Calculated properties

At the harmonic transition-state theory on rev-vdW-DF2 level, the splitting of surface-bound SiH3Cl into surface-bound SiH2Cl and H on the Ni/Si-terminated (111) face of NiSi already carrying 6.9 adsorbed chlorine atoms per square nanometer (1.16 nm² cell) (remark: this method missed its lab check on clean surfaces' barriers; any barrier to entering the layer is left out) shows a common logarithm of the reaction probability per surface collision from the gas phase at 300 °C, layer blocking not included of -5.9.
According to harmonic transition-state theory on r2SCAN+rVV10//rev-vdW-DF2, the reaction Rh(acac)(cod)* → Rh(cyclo[CH2CH2CHCHCH2CHCHCH])(acac)* + H* on Rh(111) precovered with 23.5 B per nm² (1.57 nm² cell, acac: acetylacetonate, cod: 1,5-cyclooctadiene) (remark: the same calculation in rev-vdW-DF2 missed its lab check on clean surfaces' barriers; the layer has a lower arrangement that the search missed; the surface itself rearranges; the search may have missed a lower arrangement of the layer; the slab's lower magnetic state isn't used; may be too fast, as any rise to the separated fragments isn't counted) has a log10 of the probability of reaction per surface impingement from the gas at 300 °C of 0.0.
According to harmonic transition-state theory on r2SCAN+rVV10//rev-vdW-DF2, H elimination from AlH3(N(CH3)3)* on Ir(111) precovered by 6.8 Cl/nm², yielding AlH2(N(CH3)3)* + H* (1.03 nm² cell) (remark: the same calculation in rev-vdW-DF2 missed its lab check on clean surfaces' barriers; the saddle has no imaginary mode on a rigid slab; may be too fast, as any rise to the separated fragments isn't counted) has a common logarithm of the reaction probability per surface collision from the gas phase at 300 °C, layer blocking not included of 0.0.
According to harmonic transition-state theory on RPBE//rev-vdW-DF2, CH3CH2I* → C2H5* + I* on Ru(0001) already carrying 2.0 × 10¹⁴ CH2CHCHCH2/cm² (1.02 nm² cell) (remark: the barrier may be too low, as DFT didn't follow the whole path; any barrier to entering the layer is left out) has a common logarithm of the reaction probability per surface collision from the gas phase at 300 °C, layer blocking not included of -3.4.
At the harmonic transition-state theory on RPBE//rev-vdW-DF2 level, (CH3)3CNH2(ad) → CH3C(CH2)(CH3)NH2(ad) + H(ad) on EtCp/Mo(110) (EtCp precoverage 2.3 × 10¹⁴ cm⁻²) (1.75 nm² cell) (remark: any barrier to entering the layer is left out; may be too fast, as any rise to the separated fragments isn't counted) shows a common logarithm of the reaction probability per surface collision from the gas phase at 300 °C, layer blocking not included of -20.0.